DFT results

formula  system  theory  remark  molecular adsorption energy (negative if bound) [eV]
a-Si3N4 with 4.3 NH2/nm² and 4.3 NH/nm²  bis(ethylbenzene)molybdenum adsorbed on a full inhibitor layer of acetylacetone (enol) (bound by Hacac + NH2* → C5H7O2* + NH3; 3.4 per nm²), less one molecule per cell,, slab cell with a surface area of 1.16 nm²  optB88-vdW//r2SCAN+rVV10  not checked against measurements; crowded by its periodic images; one patch of a glass that a learned potential made; the slab has a lower form  -1.28
Mo(110) (clean surface)  MoO2Cl2 adsorbed on a full inhibitor layer of trichloro(propyl)silane (bound by Si(nPr)Cl3 → SiC3H7* + 3 Cl*; 2.0 per nm²), slab cell with a surface area of 1.54 nm²  optB88-vdW//r2SCAN+rVV10  not checked against measurements; it binds more strongly between the inhibitors  -0.71
monoclinic ZrO2(-111), hydroxylated (4.5 bridging OH per nm²)  tetrakis(dimethylamido)hafnium adsorbed on a full inhibitor layer of butanal (bound by butanal + H* → C4H9O*; 3.0 per nm²), less one molecule per cell,, slab cell with a surface area of 1.33 nm²  r2SCAN+rVV10  not checked against measurements  -2.08
a-SiO2 slab with 4.1 surface OH per nm²  MoO2Cl2 adsorbed on a full inhibitor layer of butylphosphonic acid (bound by BuPO3H2 + OH* → PC4H10O3* + H2O; 3.4 per nm²), less one molecule per cell,, slab cell with a surface area of 1.45 nm²  optB88-vdW//r2SCAN+rVV10  not checked against measurements; one patch of a glass that a learned potential made; the slab has a lower form  -1.33
Cu(111) (clean surface)  butylamine adsorbed, slab cell with a surface area of 0.88 nm²  r2SCAN+rVV10  -  -1.23
a-InGaZnO4 slab with 6.9 surface OH per nm²  tricarbonyl(trimethylenemethane)ruthenium adsorbed on a full inhibitor layer of (dimethylamino)trimethylsilane (bound by SiMe3(NMe2) + H* → SiC3H9* + C2H7N; 3.4 per nm²), slab cell with a surface area of 1.16 nm²  HSE06-D3(BJ)//r2SCAN+rVV10  not checked against measurements; one patch of a glass that a learned potential made; the slab has a lower form  -0.46
a-HfO2 slab with 6.7 surface OH per nm²  tetrakis(dimethylamido)hafnium adsorbed on a full inhibitor layer of methoxytrimethylsilane (bound by SiMe3(OMe) + H* → SiC3H9* + CH4O; 2.5 per nm²), less one molecule per cell,, slab cell with a surface area of 1.19 nm²  rev-vdW-DF2//r2SCAN+rVV10  not checked against measurements; one patch of a glass that a learned potential made  -0.83
clean Si(100)-p(2×2) with buckled dimers  GeH4 adsorbed, slab cell with a surface area of 1.18 nm²  HSE06-D3(BJ)//r2SCAN+rVV10  not checked against measurements  -0.60